When inward hopping of H at the Si termination of CoSi2(111) (H coverage 2.0 atoms/nm², from the most stable surface site to the most stable subsurface site up to 2.58 Å deep) is calculated with rev-vdW-DF2 (remark: not checked against measurements; the thin clean slab is slightly more stable with its upper planes slid), the overall barrier (without zero-point energy) is 1.29 eV, the zero-point correction to the barrier is -0.02 eV and the rate prefactor (300 °C) is 8e+12 s⁻¹. When monoclinic Hf0.5Zr0.5O2, space group P21/c, doped with yttrium (18.8% of cation sites) and containing 4.69% compensating oxygen vacancies (fully relaxed Hf13Zr13Y6O61 supercell, one special quasi-random structure) is calculated with r²SCAN+rVV10, the shortest edge of the pseudocubic cell is 5.187 Å, the middle edge of the pseudocubic cell is 5.217 Å and the longest edge of the pseudocubic cell is 5.327 Å. When Cu on Al's site in α-AlF3 in R-3c is calculated with DFT (r2SCAN), the Bader charge of the Cu atom (defect charge 0) is 1.85 e, the Bader charge of the Cu atom (defect charge -1) is 1.50 e and the Bader charge of the Cu atom (defect charge -2) is 0.85 e. When the reaction cyclo[C(C(C)(CH3))CHCHC(CH2)CHCH]* → cyclo[C(C(C)(CH3))CHCHC(CH)CHCH]* + H* on Ru(10-11) is calculated with harmonic transition-state theory on rev-vdW-DF2 (remark: this method missed its lab check on barriers), the log10 of the forward rate constant in s⁻¹ (200 °C) is 8.8, the log10 of the forward rate constant in s⁻¹ (300 °C) is 9.5, the log10 of the forward rate constant in s⁻¹ (400 °C) is 10.1 and the log10 of the backward rate constant in s⁻¹ (300 °C, per site at unit coverages) is 8.2. We ran DFT (r2SCAN) on polar orthorhombic (Pca21) Hf0.5Zr0.5O2 with La on 12.5% of the cation sites and W on 6.25% of the cation sites (stress-free, one quasi-random Hf13Zr13La4W2O64 cell) (remark: not checked against measurements) and found that its lattice constant a is 5.373 Å, its lattice constant b is 5.128 Å and its lattice constant c is 5.165 Å. We ran DFT (PBEsol) on defect-pyrochlore-type CdTiO3 (cell relaxed at zero pressure) (remark: not checked against measurements; the defect-pyrochlore cell is probably only metastable; the defect-pyrochlore cell's phonons weren't tested) and found that its energy relative to the perovskite phase is 1447.8 meV per formula unit. We ran r²SCAN+SOC + Boltzmann transport on CrB-type ZrAl (remark: the same calculation in r2SCAN missed its lab check) and found that its electron mean free path at 295 K, as ρλ over the phonon-limited resistivity (along a) is 4.04 nm, its electron mean free path at 295 K, as ρλ over the phonon-limited resistivity (along b) is 4.79 nm, its electron mean free path at 295 K, as ρλ over the phonon-limited resistivity (along c) is 5.26 nm, its current-weighted electron mean free path at 295 K (along a) is 4.78 nm, its current-weighted electron mean free path at 295 K (along b) is 4.84 nm and its current-weighted electron mean free path at 295 K (along c) is 5.54 nm. When an Ag interstitial (Ag_i) in hexagonal WC in #187 is calculated with RPBE on r²SCAN geometries (remark: not checked against measurements; it pushes an atom of C off its site), the solution energy (against bulk Ag) is 13.37 eV. When a Zn atom (bonded to 4 O at 1.89 to 2.10 Å) (the lower in coupling of 2 such) in amorphous Ga-Zn oxide (Ga:Zn = 1:5) (defect-free, quenched sample 2) is calculated with r²SCAN with semicore states (remark: such values missed their lab check; a learned potential made the glass), the quadrupole coupling C_Q of ⁶⁷Zn is -20.3 MHz. We ran B3LYP-D4/C-PCM on the first intermediate in the aqueous cleavage of the Si-O bond of Si(OH)2F-OSi(OH)3 (a cluster model of SiO2) by water (helped by NH4⁺) (3 further explicit waters, etchant at 1 mol/L, associative path; at this point: adduct) and found that its Si-O distance (bond to the leaving group) is 1.639 Å. When the appearance of Cl⁺ from gaseous ZnHCl under electron impact (co-products: ZnH + 2 e⁻) is calculated with B2GP-PLYP-D3(BJ)//ωB97X-D3(BJ) (remark: not checked against measurements), the thermochemical threshold energy at 0 K is 17.46 eV. When B at the coincidence interface of Ru(0001) with Ta-terminated WC-type TaN(0001) (one solute atom per 1.01 nm², matched at 16:13 surface cells, rotated by 13.9°, TaN strained by 2.2% and 2.2%) is calculated with DFT (PBEsol) (remark: the same calculation in r2SCAN missed its lab check; an idealized interface, with no sites tried inside the TaN; the conductor would break within itself first), the Rice-Wang change in the work of separation per solute atom (negative if embrittling) (solute on the Ru fracture surface) is 0.57 eV. When the Σ = 33 (714) STGB (misorientation axis [11-2]) in bcc niobium is calculated with DFT (r2SCAN) (remark: not checked against measurements), the work of separation to the crystal's plain, relaxed faces is 3.59 J/m² and the work of cleaving the perfect crystal on the boundary's planes is 4.86 J/m². When the gas-phase ion-pair formation e⁻ + InMe2(NHMe) → InMe(NHMe)⁺ + CH3⁻ + e⁻ is calculated with r²SCAN-D4//ωB97X-D3(BJ) (remark: not checked against measurements), the thermochemical threshold energy at 0 K is 8.79 eV. We ran DFT (r2SCAN) on an O atom (neighbours Ga at 1.87 Å (which has 4 O), In at 2.16 Å (5 O), Zn at 2.26 Å (5 O), In at 2.34 Å (5 O); 2.39 Å from the defect) at an O vacancy (charge +2; the missing O was bonded to 3 In and 1 Zn; nearest metals Zn at 1.7 Å, In at 2.2 Å, In at 2.3 Å, Ga at 3.1 Å and Ga at 3.3 Å) in amorphous InGaZnO4 (a-InGaZnO4) (remark: not checked against measurements; a learned potential made the glass; includes a lasting rearrangement of the glass; without the cell's charged background, about 0.2 eV higher per unit of positive charge; with the core hole its sign may differ) and found that its initial-state O 1s binding-energy shift (relative to its element's mean in the defect-free film) is 0.45 eV and its initial-state O 1s binding-energy shift (relative to the same atom without the defect) is 0.52 eV. We ran r²SCAN-D4/SMD//B3LYP-D4 with no outer waters on the aqueous conversion of [NiCl4(H2O)2]²⁻ (octahedral, triplet) to [NiCl4]²⁻ (tetrahedral, triplet) (balanced by liquid water) (remark: not checked against measurements; a species may have a lower form) and found that its standard Gibbs energy change at 25 °C is -16.3 kJ/mol.